DFT results

| crystal | symmetry | system | theory | result |
|---|---|---|---|---|
| ordered NaMg₀.₅Hg₀.₅ | P6₃/mmc, No. 194 | - | DFT (LDA) | density of states within about 0.2 eV of the Fermi level 0.483 states/eV per atom; shear modulus (Hill average) 7.22 GPa; Young's modulus (Hill average) 19.83 GPa; elastic constant C11 40.71 GPa; elastic constant C12 30.40 GPa; elastic constant C13 16.24 GPa |
| ordered Ga₀.₅Al₀.₅P | P3m1, No. 156 | uniaxial strain ε = -2% along [112̄0] | DFT-PBEsol | volume 20.1 Å³ per atom |